| crystal | case | theory | result |
|---|---|---|---|
| otherwise H-covered Si(001) with a (2×1) reconstruction | reaction SiH3CH3(g) → SiH3* + CH3* (dissociative adsorption) at neighbouring atoms of two dimers in one row (bare Ge and bare Ge), surface cell area 2.36 nm² | r²SCAN+rVV10 | interatomic distance of the newly created Si-Ge bond in the reaction product 2.38 Å; interatomic distance of the newly created C-Ge bond in the reaction product 1.97 Å |
| dimerized Ge(100)-(2×1) surface saturated with one H atom per dimer atom | reaction Ge-H* + SiMe3(NMe2) → Ge-SiMe3* + HNMe2 (SiMe3(NMe2) = (dimethylamino)trimethylsilane), 1.28 nm² surface unit cell | r²SCAN+rVV10 | interatomic distance across the newly formed Si–Ge bond in the relaxed product 2.40 Å |